r2SCAN meta-GGA predicts that hexagonal Y3CuSnSe7 (space group P6_3) has an energy offset between the first and second valence bands of 0.00 eV.

r2SCAN meta-GGA predicts that Cs4YF7 (space group C2/m) has an energy offset between the first and second valence bands of 0.00 eV.

r2SCAN+rVV10 gives monoclinic MgSn5Te6 (space group C2/m) an energy offset between the first and second valence bands of 0.10 eV.

r2SCAN+rVV10 gives triclinic PdS6I2 (space group P-1) an energy offset between the first and second valence bands of 0.35 eV.

r2SCAN meta-GGA predicts that Y(SeO3)F (space group P21/m) has an energy offset between the first and second valence bands of 0.00 eV.

r2SCAN+rVV10 predicts that tetragonal BeAl2Po4 (space group I-4) has an energy offset between the first and second valence bands of 0.00 eV.

r2SCAN meta-GGA gives cubic Mg6Bi2PN (space group Fm-3m) an energy offset between the first and second valence bands of 0.00 eV.

r2SCAN+rVV10 gives monoclinic La3YSe6 (space group P2_1/c) an energy offset between the first and second valence bands of 0.13 eV.

r2SCAN meta-GGA predicts that monoclinic Sr2Zn2As3 (space group C2/m) has an energy offset between the first and second valence bands of 0.42 eV.

r2SCAN+rVV10 gives orthorhombic Na5BiTe4 (space group Immm) an energy offset between the first and second valence bands of 0.52 eV.

r2SCAN+rVV10 predicts that monoclinic Tl3LaSm2S6 (space group C2/m) has an energy offset between the first and second valence bands of 1.06 eV.

r2SCAN+rVV10 gives rhombohedral RbPt2Se3 (space group R-3m) an energy offset between the first and second valence bands of 0.14 eV.

r2SCAN+rVV10 gives triclinic C14H24AuKN2O6S2 (space group P-1) an energy offset between the first and second valence bands of 0.41 eV.

r2SCAN+rVV10 predicts that Tl2PtBr4Cl2 (space group C2/m) has an energy offset between the first and second valence bands of 0.00 eV.

r2SCAN meta-GGA gives trigonal Tl3CaCd2F9 (space group P-3m1) an energy offset between the first and second valence bands of 0.00 eV.

r2SCAN+rVV10 gives monoclinic Rb2BaCaCl6 (space group P2_1/c) an energy offset between the first and second valence bands of 0.00 eV.